Computed values

Ag1 Ba6 In1 N2 (P-6m2) | r2SCAN, from the Fermi surface | mean plasma frequency: 1.98 eV
W2 Zr1 (Fd-3m) | derived from r2SCAN and from Eliashberg theory (on PBEsol's linear response) | thermodynamic critical field at 0 K: 0 mT